{"formula": "VSe", "sg": "Cmcm, orthorhombic", "xc": "rSCAN", "max. atomic spin moment ms [μB]": 2.380}
{"formula": "CsF", "case": "two-dimensional structure", "xc": "DFT-PBEsol", "a [angstrom]": 4.121, "average nearest-neighbor distance [angstrom]": 2.864, "thickness d from the bottommost to the topmost atom [angstrom]": 3.076}
{"formula": "SiGe5N8", "sg": "Pm", "case": "-0.75% biaxial strain in the (001) plane", "xc": "HSE06@PBE", "calculated lowest direct band-gap energy E_dir [eV]": 4.120}
{"formula": "ordered Sc₀.₅In₀.₅N", "sg": "R-3m, rhombohedral", "xc": "DFT-PBE", "average volume per atom [A^3/atom]": 12}
{"formula": "W₂NbTaC₂N₂", "sg": "Pmm2, orthorhombic", "case": "+3% isotropic strain within the (001) plane", "xc": "DFT-PBE", "DOS near EF (about ±0.2 eV) [states/eV per atom]": 0.086}
{"formula": "Sr2RuTiO6", "sg": "P4/mmm", "case": "+1.6% biaxial strain in the (001) plane, other dimensions held", "xc": "DFT-PBE", "remark": "doubtful", "max. atomic spin moment ms [μB]": 0.501}
{"formula": "BiSbS₃", "sg": "R3m, rhombohedral", "xc": "r2SCAN+D3(BJ)", "modulus of rigidity (Hill average) [GPa]": 22.19, "modulus of elasticity (Hill average) [GPa]": 55.35, "c11 [GPa]": 98.16, "c12 [GPa]": 29.93, "c13 [GPa]": 18.69}
{"formula": "γ-GaSe", "sg": "R3m", "case": "+1.2% biaxial strain in the (0001) plane", "lab value": "unstrained GaSe (phase not stated): electron mass 1.6 m_e (along c)", "xc": "rev-vdW-DF2", "CBM effective mass [mₑ]": 0.08}
{"formula": "InLaSrO₄", "sg": "I4mm, tetragonal", "xc": "DFT-PBE", "hole conductivity effective mass (directional harmonic mean) [mₑ]": 0.816}
{"formula": "InCuBr₄", "sg": "C2/m, monoclinic", "case": "external pressure of 2 GPa", "xc": "PBE+D3(BJ)", "a [angstrom]": 12.09, "unit cell dimension b [angstrom]": 3.828, "c-axis lattice parameter [angstrom]": 6.547, "crystallographic density Dx [g/cm3]": 5.556, "average nearest-neighbor distance [angstrom]": 2.638, "shortest bond length from In to its first coordination sphere [angstrom]": 2.630}
{"formula": "C15 Ir₂Sr", "case": "+2% isotropic strain within the (001) plane", "xc": "DFT-PBEsol", "crystallographic density Dx [g/cm3]": 13.77, "average nearest-neighbor distance [angstrom]": 2.844, "shortest bond length from Sr to its first coordination sphere [angstrom]": 3.127, "maximum distance from Sr to its first-shell neighbors [angstrom]": 3.333, "perpendicular strain ε⊥ along the (001) normal [%]": -2.148}
{"formula": "ordered Hf₀.₅Zr₀.₅C", "sg": "R-3m, rhombohedral", "case": "[0001]–[1-100] shear strain: +5.4%", "xc": "revPBE", "calculated band gap [eV]": 0.0}
{"formula": "HgPSe₂", "sg": "R-3m, rhombohedral", "case": "external pressure of 1.5 GPa", "xc": "PBE+D3", "DOS near EF (about ±0.2 eV) [states/eV per atom]": 0.479, "avg. Fermi velocity vF [10⁵ m/s]": 7.007}
{"formula": "NbAsF", "sg": "Cmmm, orthorhombic", "xc": "DFT-PBEsol", "average volume per atom [A^3/atom]": 17}
{"formula": "ScYSi2O7", "sg": "C2", "xc": "DFT-PBE", "remark": "doubtful", "hole conductivity effective mass (directional harmonic mean) [mₑ]": 2.498}
{"formula": "Ga₄Fe", "sg": "Im-3m, cubic", "xc": "DFT-PBE", "remark": "doubtful", "DOS near EF (about ±0.4 eV) [states/eV per atom]": 0.747}